{"formula": "(2×2)-O/Ru(0001) (0.25 ML, hcp hollow)", "case": "surface Ru atom (bonded to O and 9 Ru, and to N of the adsorbate; 1.0 Å below the adsorbate-free surface's top heavy atom; one of 2 alike) beside the adsorbed product of the step Hf(NMe2)4 → Hf(NMe2)3* + NMe2*, surface coverage 0.99 nm⁻²", "xc": "r2SCAN ΔSCF on r2SCAN+rVV10 geometries", "remark": "its lab check passed, but had no case like this; the product may have lower forms", "binding energy Eb of the ruthenium 3d5/2 level with respect to the Fermi energy after calibration to one experimental line [eV]": 280.23, "Ru 3d5/2 core-level shift with respect to the substrate line [eV]": 0.24, "initial-state term of ΔEB(Ru 3d5/2) relative to the substrate line [eV]": 0.24, "relaxation contribution to the Ru 3d5/2 chemical shift with respect to the substrate peak [eV]": 0.00}
{"formula": "bare RuAl(110)", "case": "surface Ru atom (bonded to 6 Al and 4 Ru, and to C of the adsorbate; 0.1 Å above the adsorbate-free surface's top heavy atom) beside reacted SiMe3(OMe) (split into C3H9OSi (on Al and Ru) and CH3 (on Al and Ru)), coverage 1.00 per nm²", "xc": "r2SCAN ΔSCF on r2SCAN+rVV10 geometries", "remark": "its lab check passed, but had no case like this; its calibration, in a metal, may not carry over; other products may be lower", "binding energy Eb of the ruthenium 3d5/2 level with respect to the Fermi energy after calibration to one experimental line [eV]": 278.79}